Computed values

Within r²SCAN, Hf5Ge3 in P63/mcm is found to have an rms displacement of Hf along c at 298 K of 0.067 Å, a r.m.s. amplitude of thermal vibration of Hf transverse to the c-axis at T = 298 K of 0.062 Å, an rms displacement of Ge along c at 298 K of 0.076 Å and a r.m.s. amplitude of thermal vibration of Ge transverse to the c-axis at T = 298 K of 0.063 Å.

Valence-band holes in NaPO3NH3 in #173 was studied in r2SCAN + spin-orbit coupling (remark: The holes are so heavy that they may hop rather than move in bands, which the calculation assumes), where its maximum PF/τ at 300 K equals 6.1 ×10¹⁰ W/(m K² s), its maximum PF/τ at 600 K equals 5.0 ×10¹⁰ W/(m K² s) and its maximum PF/τ at 900 K equals 3.7 ×10¹⁰ W/(m K² s).